Hf2RuAu (Fm-3m), on the lattice of Hf2RuCu
functional: DFT-PBEsol
remark: without LO-TO splitting
ω_max(Γ): 163 cm^-1

rubidium barium phosphide (RbBaP) (P6₃/mmc)
functional: GAM
remark: without LO-TO splitting
ω_max(Γ): 158 cm^-1